DFT results

- Y5Ge3C (P63/mcm): r2SCAN lattice parameter along the a axis 8.482 angstrom, unit-cell edge length c 6.517 angstrom
- Ta2Si (I4/mcm): r2SCAN lattice parameter along the a axis 6.166 angstrom, unit-cell edge length c 5.051 angstrom; vs experiment: a = 6.157, c = 5.04 Å (CuAl2 type)
- anatase cell of 16 TiO$_2$ units with 2 Al and 1 Mo occupying Ti positions, most stable ordering identified (P-4m2), optimized at zero stress, undistorted anatase axes labeled so that a ≤ b: r2SCAN+rVV10 (remark: not checked against measurements) unit-cell edge length a 3.759 angstrom, b-axis lattice constant 3.759 angstrom, cell parameter along the c axis 9.499 angstrom, V$_f$.u. 33.56 Å³
- rutile TiO2 with 2 Al for Ti and 1 O vacancy in 8 formula units, lowest arrangement found, (101) film clamped to the lattice of RuO2, space group P1, the ideal rutile cell's axes: r2SCAN+rVV10 (remark: not checked against measurements) unit-cell edge length a 4.567 angstrom, b-axis lattice constant 4.467 angstrom, cell parameter along the c axis 2.960 angstrom, V$_f$.u. 30.18 Å³, largest departure of a unit-cell angle from 90° 1.6 °